Relaxed structures from a DFT study of Co on Ge's site at the Lomer edge dislocation in Ge (Fd-3m)

They can include metastable forms and reference structures, such as a clean host or a free molecule. Learned potentials proposed many of the starting structures, and made any amorphous part.

The defect in the dipole's cell (CoGe559, net moment 1 μB), relaxed in r2SCAN:
560
Lattice="19.962 -20.1924 -2.0262 19.9653 20.1924 1.9898 0 0 16.0607" pbc="T T T"
Ge 19.892 -18.023 -0.019
Ge 22.057 -16.595 -0.022
Ge 17.964 -16.541 -0.019
Ge 20.479 -12.267 -0.02
Ge 24.491 -12.274 -0.024
Ge 16.592 -12.18 -0.016
Ge 12.665 -12.075 -0.014
Ge 26.562 -10.853 -0.026
Ge 10.651 -10.755 -0.011
Ge 18.565 -10.77 -0.018
Ge 22.492 -10.819 -0.024
Ge 14.661 -10.745 -0.016
Ge 8.643 -6.766 -0.008
Ge 12.64 -6.762 -0.013
Ge 16.517 -6.597 -0.016
Ge 20.395 -6.481 -0.022
Ge 24.426 -6.451 -0.025
Ge 28.555 -6.314 -0.028
Ge 32.656 -6.316 -0.03
Ge 10.639 -5.468 -0.01
Ge 6.777 -5.261 -0.007
Ge 14.505 -5.255 -0.013
Ge 18.356 -5.047 -0.019
Ge 22.338 -5.027 -0.022
Ge 26.4 -4.958 -0.025
Ge 34.812 -4.965 -0.031
Ge 30.603 -4.784 -0.028
Ge 9.389 -1.304 -0.009
Ge 11.884 -1.304 -0.01
Ge 5.615 -0.817 -0.001
Ge 15.654 -0.814 -0.016
Ge 1.573 -0.74 0.004
Ge 19.695 -0.74 -0.017
Ge 23.741 -0.688 -0.019
Ge 37.447 -0.68 -0.026
Ge 27.845 -0.557 -0.026
Ge 33.32 -0.553 -0.041
Ge 19.632 -19.448 1.988
Ge 22.309 -15.162 1.982
Ge 18.322 -15.134 1.985
Ge 20.373 -13.702 1.98
Ge 24.406 -13.743 1.981
Ge 16.544 -13.526 2.009
Ge 10.645 -9.416 1.995
Ge 14.663 -9.409 1.994
Ge 18.562 -9.382 1.993
Ge 22.495 -9.366 1.984
Ge 26.566 -9.348 1.982
Ge 30.606 -9.342 1.979
Ge 8.63 -8.098 1.998
Ge 12.656 -8.091 1.996
Ge 16.588 -7.965 1.993
Ge 20.491 -7.907 1.988
Ge 24.499 -7.919 1.983
Ge 28.579 -7.833 1.98
Ge 10.639 -4.167 1.997
Ge 6.862 -3.899 1.999
Ge 14.416 -3.894 1.995
Ge 18.172 -3.631 1.988
Ge 22.159 -3.594 1.985
Ge 26.275 -3.494 1.982
Ge 34.933 -3.504 1.978
Ge 30.613 -3.248 1.98
Ge 8.864 -2.594 1.997
Ge 12.41 -2.593 1.998
Ge 5.178 -2.219 2.003
Ge 16.097 -2.212 1.992
Ge 20.053 -2.149 1.989
Ge 24.078 -2.109 1.987
Ge 37.122 -2.115 1.972
Ge 28.247 -1.973 1.983
Ge 32.968 -1.978 1.977
Ge 8.244 1.973 2.001
Ge 13.017 1.974 1.994
Ge 4.035 2.116 2.004
Ge 17.208 2.116 1.99
Ge 21.26 2.161 1.987
Ge 25.27 2.228 1.984
Ge 35.714 2.244 1.968
Co 32.829 2.334 2.006
Ge 29.033 2.622 1.984
Ge 10.632 3.24 1.998
Ge 6.259 3.493 2.001
Ge 14.996 3.494 1.995
Ge 19.135 3.598 1.991
Ge 23.162 3.633 1.988
Ge 26.985 3.903 1.983
Ge 31.112 3.908 1.985
Ge 34.137 4.181 1.962
Ge 8.614 7.823 1.999
Ge 12.671 7.822 1.997
Ge 16.76 7.916 1.993
Ge 20.778 7.915 1.989
Ge 24.68 7.978 1.985
Ge 28.624 8.083 1.982
Ge 10.642 9.329 1.998
Ge 14.686 9.338 1.995
Ge 18.763 9.364 1.992
Ge 22.705 9.397 1.986
Ge 26.615 9.408 1.984
Ge 24.738 13.578 1.984
Ge 16.825 13.733 1.993
Ge 20.855 13.7 1.99
Ge 22.896 15.129 1.988
Ge 18.911 15.157 1.991
Ge 31.833 1.362 3.885
Ge 30.705 5.379 3.908
Ge 20.022 -18.038 3.993
Ge 18.143 -16.553 3.993
Ge 22.13 -16.594 3.991
Ge 20.477 -12.272 3.993
Ge 24.49 -12.275 3.989
Ge 16.594 -12.176 4.02
Ge 12.651 -12.046 4.024
Ge 26.561 -10.854 3.988
Ge 18.568 -10.769 4.006
Ge 22.49 -10.823 3.99
Ge 10.638 -10.74 4.011
Ge 14.664 -10.741 4.006
Ge 8.643 -6.767 4.006
Ge 12.639 -6.761 4.003
Ge 16.517 -6.596 4
Ge 20.395 -6.481 3.995
Ge 24.427 -6.451 3.991
Ge 28.555 -6.315 3.989
Ge 32.656 -6.316 3.987
Ge 10.639 -5.468 4.005
Ge 6.777 -5.261 4.006
Ge 14.504 -5.255 4.003
Ge 18.356 -5.047 3.997
Ge 22.338 -5.027 3.994
Ge 26.4 -4.958 3.99
Ge 34.812 -4.965 3.986
Ge 30.604 -4.784 3.987
Ge 9.388 -1.304 4.004
Ge 11.883 -1.303 4.004
Ge 5.613 -0.817 4.009
Ge 15.653 -0.813 3.997
Ge 1.57 -0.742 4.008
Ge 19.693 -0.739 3.995
Ge 23.737 -0.687 3.991
Ge 37.439 -0.677 3.968
Ge 27.835 -0.558 3.993
Ge 33.308 -0.558 4
Ge 7.845 0.556 4.009
Ge 13.422 0.559 4.001
Ge 3.729 0.693 4.012
Ge 17.534 0.698 3.998
Ge 21.583 0.75 3.995
Ge 25.623 0.817 3.995
Ge 35.525 0.806 3.987
Ge 29.375 1.293 4.002
Ge 10.64 4.774 4.005
Ge 6.419 4.955 4.007
Ge 14.861 4.956 4.002
Ge 18.937 5.033 3.996
Ge 22.93 5.052 3.991
Ge 26.781 5.26 3.982
Ge 34.49 5.363 4.033
Ge 8.583 6.303 4.005
Ge 12.697 6.303 4.003
Ge 16.838 6.448 4
Ge 20.883 6.485 3.995
Ge 24.766 6.604 3.989
Ge 28.695 6.704 3.953
Ge 32.596 6.823 4.012
Ge 14.685 10.842 4.003
Ge 18.758 10.818 4
Ge 22.698 10.792 3.993
Ge 26.605 10.754 3.989
Ge 24.676 12.203 3.991
Ge 16.753 12.266 4.002
Ge 20.766 12.271 3.996
Ge 12.669 12.358 4.004
Ge 23.072 16.55 3.996
Ge 19.083 16.594 3.999
Ge 21.189 18.033 3.995
Ge 19.667 -19.446 6.003
Ge 22.321 -15.16 6
Ge 18.344 -15.134 6.001
Ge 20.383 -13.699 6.001
Ge 24.413 -13.741 5.997
Ge 16.515 -13.574 6.007
Ge 10.637 -9.41 6.018
Ge 14.661 -9.406 6.013
Ge 18.563 -9.38 6.012
Ge 22.495 -9.368 5.999
Ge 26.565 -9.349 5.997
Ge 30.606 -9.343 5.995
Ge 8.624 -8.093 6.017
Ge 12.654 -8.09 6.012
Ge 16.589 -7.964 6.01
Ge 20.493 -7.906 6.005
Ge 24.498 -7.921 5.997
Ge 28.579 -7.835 5.995
Ge 10.637 -4.166 6.011
Ge 6.86 -3.897 6.012
Ge 14.416 -3.892 6.009
Ge 18.172 -3.628 6.002
Ge 22.159 -3.59 5.999
Ge 26.27 -3.496 6
Ge 34.934 -3.503 5.994
Ge 30.598 -3.256 6.001
Ge 8.864 -2.593 6.012
Ge 12.41 -2.592 6.012
Ge 5.177 -2.216 6.017
Ge 16.096 -2.21 6.006
Ge 20.053 -2.147 6.003
Ge 24.077 -2.105 5.999
Ge 37.121 -2.104 5.98
Ge 28.241 -1.975 5.999
Ge 32.95 -1.993 6.003
Ge 8.261 1.972 6.015
Ge 13.015 1.974 6.009
Ge 4.085 2.111 6.019
Ge 17.192 2.116 6.005
Ge 21.219 2.158 6.002
Ge 25.176 2.219 5.999
Ge 36.031 2.221 5.979
Ge 28.857 2.609 5.989
Ge 32.384 2.566 5.96
Ge 10.637 3.238 6.012
Ge 6.287 3.494 6.015
Ge 14.989 3.495 6.01
Ge 19.111 3.601 6.006
Ge 23.101 3.639 6.003
Ge 26.853 3.907 5.996
Ge 34.361 3.914 5.982
Ge 30.642 4.176 5.979
Ge 8.614 7.822 6.013
Ge 12.671 7.822 6.011
Ge 16.76 7.915 6.008
Ge 20.78 7.914 6.002
Ge 24.682 7.975 5.996
Ge 28.641 8.059 5.966
Ge 10.642 9.328 6.012
Ge 14.686 9.337 6.01
Ge 18.764 9.363 6.006
Ge 22.707 9.395 5.999
Ge 26.628 9.392 5.983
Ge 24.737 13.578 5.998
Ge 16.825 13.733 6.01
Ge 20.855 13.699 6.005
Ge 22.895 15.129 6.002
Ge 18.911 15.157 6.005
Ge 20.035 -18.038 8.011
Ge 18.158 -16.55 8.01
Ge 22.139 -16.592 8.008
Ge 20.482 -12.27 8.01
Ge 24.492 -12.275 8.006
Ge 16.585 -12.202 8.014
Ge 12.657 -12.077 8.017
Ge 26.562 -10.854 8.004
Ge 10.643 -10.754 8.02
Ge 14.662 -10.754 8.015
Ge 18.558 -10.784 8.012
Ge 22.492 -10.821 8.007
Ge 8.636 -6.76 8.021
Ge 12.637 -6.758 8.017
Ge 16.518 -6.591 8.014
Ge 20.398 -6.476 8.008
Ge 24.425 -6.453 8.007
Ge 28.553 -6.318 8.006
Ge 32.657 -6.319 8.002
Ge 10.636 -5.467 8.019
Ge 6.771 -5.256 8.021
Ge 14.503 -5.253 8.017
Ge 18.357 -5.043 8.011
Ge 22.341 -5.023 8.008
Ge 26.399 -4.96 8.007
Ge 34.813 -4.967 8.001
Ge 30.602 -4.789 8.005
Ge 9.391 -1.306 8.02
Ge 11.884 -1.304 8.02
Ge 5.624 -0.821 8.026
Ge 15.652 -0.814 8.014
Ge 1.591 -0.748 8.027
Ge 19.69 -0.74 8.011
Ge 23.735 -0.689 8.008
Ge 37.475 -0.692 7.992
Ge 27.842 -0.552 8.004
Ge 33.375 -0.564 8
Ge 7.853 0.557 8.023
Ge 13.422 0.559 8.016
Ge 3.746 0.694 8.027
Ge 17.532 0.699 8.013
Ge 21.578 0.751 8.01
Ge 25.615 0.824 8.009
Ge 35.599 0.825 7.993
Ge 29.373 1.32 8
Ge 31.862 1.315 8
Ge 10.641 4.773 8.02
Ge 6.425 4.955 8.023
Ge 14.858 4.956 8.017
Ge 18.928 5.034 8.013
Ge 22.911 5.056 8.01
Ge 26.757 5.266 8.004
Ge 34.468 5.276 7.993
Ge 30.625 5.466 7.997
Ge 8.586 6.303 8.021
Ge 12.696 6.303 8.019
Ge 16.833 6.45 8.016
Ge 20.871 6.49 8.012
Ge 24.746 6.61 8.008
Ge 28.63 6.766 8
Ge 32.607 6.787 8
Ge 26.61 10.744 7.994
Ge 14.686 10.841 8.018
Ge 18.76 10.815 8.014
Ge 22.699 10.79 8.007
Ge 24.68 12.196 8
Ge 16.755 12.264 8.016
Ge 20.767 12.269 8.011
Ge 12.669 12.356 8.019
Ge 19.081 16.599 8.009
Ge 23.073 16.55 8.009
Ge 21.19 18.037 8.008
Ge 19.669 -19.447 10.018
Ge 22.322 -15.16 10.018
Ge 18.346 -15.133 10.02
Ge 20.383 -13.699 10.017
Ge 24.413 -13.742 10.014
Ge 16.516 -13.573 10.021
Ge 10.636 -9.408 10.02
Ge 14.661 -9.405 10.017
Ge 18.564 -9.378 10.011
Ge 22.494 -9.369 10.015
Ge 26.564 -9.351 10.013
Ge 30.605 -9.344 10.01
Ge 8.622 -8.091 10.027
Ge 12.653 -8.09 10.023
Ge 16.589 -7.963 10.019
Ge 20.494 -7.904 10.013
Ge 24.497 -7.922 10.015
Ge 28.577 -7.838 10.012
Ge 10.638 -4.167 10.028
Ge 6.862 -3.899 10.031
Ge 14.416 -3.893 10.025
Ge 18.171 -3.629 10.019
Ge 22.159 -3.592 10.016
Ge 26.273 -3.493 10.013
Ge 34.943 -3.503 10.008
Ge 30.607 -3.25 10.01
Ge 8.865 -2.593 10.028
Ge 12.411 -2.593 10.027
Ge 5.181 -2.217 10.034
Ge 16.096 -2.21 10.021
Ge 20.053 -2.147 10.019
Ge 24.077 -2.106 10.017
Ge 37.135 -2.111 10.002
Ge 28.245 -1.968 10.013
Ge 32.971 -1.979 10.008
Ge 8.265 1.972 10.031
Ge 13.015 1.974 10.024
Ge 4.093 2.111 10.035
Ge 17.19 2.115 10.021
Ge 21.216 2.157 10.018
Ge 25.171 2.22 10.016
Ge 36.05 2.222 10.002
Ge 28.848 2.599 10.014
Ge 32.393 2.598 10.015
Ge 10.639 3.238 10.028
Ge 6.292 3.494 10.031
Ge 14.988 3.495 10.025
Ge 19.109 3.601 10.022
Ge 23.097 3.64 10.019
Ge 26.849 3.908 10.014
Ge 34.383 3.918 10.005
Ge 30.624 4.173 10.011
Ge 8.615 7.821 10.029
Ge 12.671 7.821 10.027
Ge 16.758 7.916 10.024
Ge 20.774 7.916 10.02
Ge 24.673 7.979 10.016
Ge 28.609 8.097 10.012
Ge 10.642 9.327 10.028
Ge 14.685 9.337 10.026
Ge 18.76 9.365 10.023
Ge 22.7 9.399 10.018
Ge 26.603 9.419 10.015
Ge 24.742 13.568 10.013
Ge 16.827 13.731 10.025
Ge 20.855 13.7 10.018
Ge 22.899 15.123 10.015
Ge 18.911 15.16 10.017
Ge 20.025 -18.039 12.028
Ge 18.146 -16.554 12.026
Ge 22.131 -16.594 12.025
Ge 20.476 -12.273 12.028
Ge 24.489 -12.276 12.023
Ge 16.596 -12.171 12.006
Ge 12.649 -12.044 12.009
Ge 26.561 -10.855 12.021
Ge 18.569 -10.766 12.017
Ge 22.489 -10.824 12.025
Ge 10.636 -10.738 12.027
Ge 14.663 -10.741 12.023
Ge 8.642 -6.766 12.039
Ge 12.639 -6.761 12.032
Ge 16.517 -6.595 12.029
Ge 20.395 -6.48 12.023
Ge 24.426 -6.451 12.02
Ge 28.554 -6.317 12.017
Ge 32.657 -6.317 12.015
Ge 10.638 -5.468 12.035
Ge 6.776 -5.26 12.039
Ge 14.504 -5.255 12.032
Ge 18.356 -5.046 12.026
Ge 22.338 -5.026 12.024
Ge 26.399 -4.958 12.02
Ge 34.812 -4.964 12.015
Ge 30.603 -4.788 12.015
Ge 9.391 -1.306 12.036
Ge 11.885 -1.305 12.035
Ge 5.624 -0.82 12.042
Ge 15.652 -0.814 12.029
Ge 1.592 -0.749 12.043
Ge 19.691 -0.741 12.027
Ge 23.736 -0.689 12.024
Ge 37.476 -0.691 12.011
Ge 27.843 -0.552 12.023
Ge 33.376 -0.563 12.016
Ge 7.853 0.557 12.039
Ge 13.422 0.559 12.032
Ge 3.746 0.694 12.043
Ge 17.532 0.698 12.028
Ge 21.579 0.75 12.026
Ge 25.617 0.823 12.024
Ge 35.601 0.826 12.012
Ge 29.374 1.32 12.028
Ge 31.863 1.316 12.03
Ge 10.641 4.773 12.036
Ge 6.426 4.955 12.04
Ge 14.858 4.956 12.033
Ge 18.928 5.034 12.029
Ge 22.912 5.055 12.027
Ge 26.759 5.265 12.025
Ge 34.47 5.276 12.017
Ge 30.626 5.467 12.024
Ge 8.586 6.303 12.037
Ge 12.696 6.303 12.035
Ge 16.833 6.45 12.032
Ge 20.871 6.489 12.029
Ge 24.747 6.609 12.024
Ge 28.631 6.766 12.025
Ge 32.608 6.787 12.014
Ge 26.608 10.746 12.035
Ge 14.686 10.841 12.034
Ge 18.76 10.816 12.032
Ge 22.697 10.794 12.026
Ge 24.678 12.199 12.029
Ge 16.755 12.265 12.033
Ge 20.765 12.274 12.028
Ge 12.669 12.355 12.035
Ge 23.078 16.546 12.024
Ge 19.09 16.592 12.028
Ge 21.198 18.032 12.024
Ge 19.636 -19.447 14.034
Ge 22.308 -15.162 14.036
Ge 18.32 -15.136 14.037
Ge 20.371 -13.703 14.039
Ge 24.405 -13.744 14.031
Ge 16.549 -13.52 14.016
Ge 10.645 -9.416 14.044
Ge 14.662 -9.409 14.036
Ge 18.562 -9.382 14.032
Ge 22.495 -9.366 14.029
Ge 26.565 -9.348 14.027
Ge 30.606 -9.342 14.025
Ge 8.63 -8.097 14.046
Ge 12.656 -8.091 14.04
Ge 16.588 -7.965 14.036
Ge 20.491 -7.907 14.031
Ge 24.498 -7.919 14.028
Ge 28.579 -7.834 14.026
Ge 10.638 -4.167 14.043
Ge 6.862 -3.897 14.047
Ge 14.416 -3.894 14.041
Ge 18.171 -3.63 14.034
Ge 22.158 -3.592 14.032
Ge 26.271 -3.495 14.027
Ge 34.934 -3.499 14.023
Ge 30.599 -3.254 14.019
Ge 8.865 -2.593 14.044
Ge 12.411 -2.593 14.043
Ge 16.096 -2.211 14.037
Ge 20.053 -2.148 14.036
Ge 24.077 -2.106 14.033
Ge 37.123 -2.104 14.023
Ge 28.243 -1.974 14.028
Ge 32.95 -1.986 14.016
Ge 8.262 1.972 14.047
Ge 13.016 1.974 14.04
Ge 17.193 2.115 14.037
Ge 21.222 2.157 14.034
Ge 25.18 2.217 14.033
Ge 36.034 2.222 14.025
Ge 28.863 2.606 14.042
Ge 10.638 3.238 14.044
Ge 6.287 3.494 14.047
Ge 14.99 3.495 14.041
Ge 19.113 3.6 14.037
Ge 23.105 3.638 14.035
Ge 26.858 3.905 14.034
Ge 34.365 3.916 14.027
Ge 30.646 4.177 14.043
Ge 8.614 7.821 14.045
Ge 12.672 7.821 14.043
Ge 16.761 7.915 14.04
Ge 20.78 7.914 14.037
Ge 24.681 7.977 14.034
Ge 10.642 9.327 14.044
Ge 14.687 9.337 14.042
Ge 18.764 9.363 14.039
Ge 22.706 9.397 14.033
Ge 26.628 9.393 14.046
Ge 24.736 13.58 14.032
Ge 16.826 13.734 14.041
Ge 20.854 13.702 14.037
Ge 22.895 15.132 14.035
Ge 18.911 15.161 14.039
Ge 5.179 -2.216 14.05
Ge 4.087 2.112 14.051
Ge 32.389 2.568 14.071
Ge 28.64 8.06 14.058
Ge 13.423 0.559 16.047
Ge 17.536 0.697 16.044
Ge 21.586 0.748 16.04
Ge 25.629 0.815 16.038
Ge 35.538 0.804 16.015
Ge 29.392 1.292 16.03
Ge 14.861 4.956 16.048
Ge 18.937 5.033 16.045
Ge 22.929 5.052 16.045
Ge 26.781 5.262 16.045
Ge 34.494 5.375 15.967
Ge 16.838 6.448 16.048
Ge 20.883 6.486 16.045
Ge 24.765 6.605 16.042
Ge 32.593 6.825 15.998
Ge 14.685 10.842 16.049
Ge 18.759 10.817 16.046
Ge 22.698 10.793 16.04
Ge 26.605 10.755 16.039
Ge 24.676 12.203 16.038
Ge 16.754 12.265 16.047
Ge 20.766 12.271 16.043
Ge 12.669 12.357 16.05
Ge 19.082 16.599 16.048
Ge 23.072 16.553 16.044
Ge 21.189 18.039 16.045
Ge 7.847 0.556 16.054
Ge 3.732 0.693 16.058
Ge 10.64 4.774 16.051
Ge 6.418 4.955 16.056
Ge 30.705 5.376 16.118
Ge 8.583 6.302 16.054
Ge 12.697 6.303 16.05
Ge 28.697 6.703 16.071
Ge 31.858 1.378 16.157
